Simulation summary

crystal, symmetry, theory, result
CuGaMn, #194, r²SCAN, interband contribution to ε2 at 3 eV 21; interband contribution to ε2 at 5 eV 8.1
BaCa2LaNi, P4/mmm, r²SCAN, interband contribution to ε2 at 3 eV 6.6; interband contribution to ε2 at 5 eV 2.2
Al3Au2Sr, #12, r²SCAN, interband contribution to ε2 at 3 eV 13; interband contribution to ε2 at 5 eV 4.7
InPdTi4, #123, r²SCAN, interband contribution to ε2 at 3 eV 15; interband contribution to ε2 at 5 eV 8.1
Ti4Ru5Zn, P4/mmm, r²SCAN, interband contribution to ε2 at 0.5 eV 28; interband contribution to ε2 at 0.75 eV 16; interband contribution to ε2 at 1 eV 9.6; interband contribution to ε2 at 1.25 eV 12; interband contribution to ε2 at 1.5 eV 21; interband contribution to ε2 at 2 eV 31
PuRu2Yb, #166, r²SCAN, interband contribution to ε2 at 0.5 eV 51; interband contribution to ε2 at 0.75 eV 39; interband contribution to ε2 at 1 eV 39; interband contribution to ε2 at 1.25 eV 34; interband contribution to ε2 at 1.5 eV 26; interband contribution to ε2 at 2 eV 21
Ga3Pt4Zn4, #71, r²SCAN, interband contribution to ε2 at 3 eV 11; interband contribution to ε2 at 5 eV 8.2
CaCu2In3, #63, r²SCAN, interband contribution to ε2 at 3 eV 13; interband contribution to ε2 at 5 eV 5.2
CaCu2Sc, #123, r²SCAN, interband contribution to ε2 at 3 eV 6.0; interband contribution to ε2 at 5 eV 6.7
Ga9In2Sn, #123, r²SCAN, interband contribution to ε2 at 0.5 eV 171; interband contribution to ε2 at 0.75 eV 54; interband contribution to ε2 at 1 eV 32; interband contribution to ε2 at 1.25 eV 29; interband contribution to ε2 at 1.5 eV 35; interband contribution to ε2 at 2 eV 19
AgBa2NiZn6, #225, r²SCAN, interband contribution to ε2 at 0.5 eV 10; interband contribution to ε2 at 0.75 eV 27; interband contribution to ε2 at 1 eV 8.3; interband contribution to ε2 at 1.25 eV 8.8; interband contribution to ε2 at 1.5 eV 12; interband contribution to ε2 at 2 eV 28
CoGa2Rh3, #123, r²SCAN, interband contribution to ε2 at 0.5 eV 48; interband contribution to ε2 at 0.75 eV 24; interband contribution to ε2 at 1 eV 24; interband contribution to ε2 at 1.25 eV 24; interband contribution to ε2 at 1.5 eV 21; interband contribution to ε2 at 2 eV 22
Dy5Si3B, P63/mcm, r²SCAN, interband contribution to ε2 at 0.5 eV 39; interband contribution to ε2 at 0.75 eV 28; interband contribution to ε2 at 1 eV 25; interband contribution to ε2 at 1.25 eV 23; interband contribution to ε2 at 1.5 eV 18; interband contribution to ε2 at 2 eV 15
Al4PtRu3, #47, r²SCAN, interband contribution to ε2 at 3 eV 12; interband contribution to ε2 at 5 eV 6.5
SrAg2In2, I4/mmm, r²SCAN, interband contribution to ε2 at 0.5 eV 37; interband contribution to ε2 at 0.75 eV 24; interband contribution to ε2 at 1 eV 34; interband contribution to ε2 at 1.25 eV 33; interband contribution to ε2 at 1.5 eV 22; interband contribution to ε2 at 2 eV 8.0
B2Rh5Sc2W, #127, r²SCAN, interband contribution to ε2 at 0.5 eV 47; interband contribution to ε2 at 0.75 eV 29; interband contribution to ε2 at 1 eV 22; interband contribution to ε2 at 1.25 eV 21; interband contribution to ε2 at 1.5 eV 18; interband contribution to ε2 at 2 eV 16